gaseous TeOBr2, name: dibromooxotellurium by CCSD(T)//ωB97X-D3(BJ) (remark: not checked against measurements) -> vertical ionization energy 10.32 eV, adiabatic ionization energy (AIE) 10.10 eV, vertical electron affinity EA_v 1.10 eV, electron affinity (adiabatic) 2.75 eV, first VDE of the corresponding monoanion 3.99 eV
ScRh3 in Pm-3m, r2SCAN structure by HSE -> product of bulk resistivity and electron mean free path, ρ₀λ, for constant mean free path 7.83 ×10⁻¹⁶ Ω m²
clean ruthenium (0001) surface, reaction Ru(tmm)(CO)3 → C7H5O3Ru* + H* (by C-H scission; Ru(tmm)(CO)3 = tricarbonyl(trimethylenemethane)ruthenium) at a full inhibitor layer of C6H6 (bound by C6H6 → C6H6*; 2.5 per nm²), slab cell with a surface area of 1.57 nm² by r2SCAN+rVV10 (remark: an inhibitor lifts off the surface, over an unknown barrier; includes a rearrangement of the surface; the inhibitors move aside, over an unknown barrier) -> dTS(C–H), reacting atoms 1.57 angstrom, dTS(H–Ru), reacting atoms 2.95 angstrom, dTS(C–Ru), reacting atoms 2.12 angstrom
vacancy-compensated Bi-doped Pca2₁ ZrO2, Bi on 6.25% of cation sites and vacancies on 1.56% of O sites, fully relaxed (zero stress), one Zr30Bi2O63 SQS realization, single ferroelectric domain, Voigt axes 1 ∥ long lattice vector and 3 ∥ P counted from fluorite by HSE (remark: not checked against measurements) -> stiffness matrix element C11 313 GPa, stiffness matrix element C22 366 GPa, stiffness matrix element C33 369 GPa, stiffness matrix element C23 123 GPa, stiffness matrix element C13 92 GPa, stiffness matrix element C12 120 GPa
amorphous Si36F8O68 representing fluorosilicate glass (SiOF) with 7 at.% F, one He atom, at the migration bottleneck of one glass model, inside a ring with 11 Si and 11 O members, centred 2.21 Å from the nearest atom before gas insertion, tightest contact 2.42 Å from guest He to host O by PBE0-D3(BJ) on r2SCAN+rVV10 geometries (remark: not checked against measurements; the glass is a bond-switching model) -> permeation energy barrier ΔE_perm (top of the easiest pathway through the glass, with the free gas as zero) 0.16 eV, diffusion barrier (highest point on the lowest-barrier path through the glass, relative to the lowest-energy site) 0.21 eV
amorphous InGaZnO4 generated with a cooling rate of 270 K/ps, O atom (neighbours Zn at 1.96 Å (which has 4 O), Zn at 2.04 Å (4 O), In at 2.14 Å (5 O), In at 2.31 Å (4 O); 5.13 Å from the defect) at an O vacancy holding one H (charge 0; as H on metal; the missing O was bonded to 2 In and 1 Ga; nearest metals Ga at 1.7 Å, In at 2.3 Å, In at 3.3 Å, Ga at 3.5 Å and Zn at 3.7 Å) by LAK on r2SCAN geometries (remark: a learned potential made the glass; this form is never the stable one in HSE06) -> s-channel spin population in the atom's projector augmented-wave sphere 0.009 electrons, p contribution to the atom's net spin in its projector augmented-wave (PAW) sphere 0.071 electrons
Li atom inserted into amorphous Ga2O3, net charge +1, Fermi energy at midgap, cell average over ground-state sites by HSE06 on r2SCAN geometries (remark: not checked against measurements; a learned potential made the glass) -> solution energy relative to a free Li atom -5.24 eV
quartz (SiO2) in P3_221, arsenic-carbon pair (As_Si–C_O), charge 0, spin 1/2, about C1 symmetry, nucleus: Si with 3 O at 1.60 to 1.63 Å and 1 C at 1.85 Å, 1.85 Å from the atom with the most spin by PBEsol on HSE06 geometries (remark: the isotropic part lacks core polarization) -> ²⁹Si a_iso 38.3 MHz, axial spin-dipolar term b of the ²⁹Si A-tensor (A∥ = a_iso + 2b) -2.00 MHz
clean 2×1-reconstructed Si(001) surface, band of the symmetric Ge-H stretch of GeH3 bonded to Ge (one mode per cell) at the reacting site after the step GeH4(g) → GeH3* + H* (at neighbouring atoms of two dimers in one row (bare Si and bare Ge)), A_cell = 2.4 nm² by rev-vdW-DF2 (remark: not checked against measurements; the product may have lower forms) -> integrated IR absorption intensity per cell, polarised along the surface normal 28 km/mol
Pb impurity at the Σ5 (310)[001] symmetric tilt grain boundary in face-centered cubic Au, 1 solute atom per 0.54 nm² by RPBE (remark: only its sign in r2SCAN was checked against measurements) -> Rice-Wang ΔW_sep per solute, most favorable free-surface site on either side of the fracture (< 0 embrittling) -0.37 eV
transition state of the gas-phase reaction MoH2Cp2 + SiH3OSiOSiH3 → MoH(SiH(OSiH3)2)Cp2, singlet path; second reactant: a molecular model of a twofold Si, which is a silylene; surface modeled: silica by ωB97X-D3(BJ) -> breaking molybdenum–hydrogen bond distance 2.05 angstrom, Mayer bond order of the breaking Mo–H bond 0.27, incipient Mo–Si bond distance 2.25 angstrom, BO_Mayer(Mo–Si) of the forming bond 1.24, incipient Si–H bond distance 1.55 angstrom, BO_Mayer(Si–H) of the forming bond 0.68
interstitial H at the coincidence interface of B20 CoSi(001) with Ti(0001), one solute per 1.15 nm² of interface, lattice-matched at 6:15 surface cells with a 0° twist, mismatch strain of 3.4% and -0.5% taken up by Ti by r²SCAN (remark: not checked against measurements; an idealized interface, with no sites tried inside the Ti; the partner has distorted; the host has moments that may be an artifact; the interface was relaxed in a higher electronic state; the conductor would break within itself first) -> energy to move a solute from an interstitial site in bulk CoSi to the CoSi fracture surface (negative if bound) -1.29 eV